First-principles data

Crystal  Symmetry  Functional  Mean bond length between the S site and its 6 nearest neighbours [Å]
S (sulphur)  C2/m  PBEsol  2.588
SnGe2S3  C2/m  PBE  2.800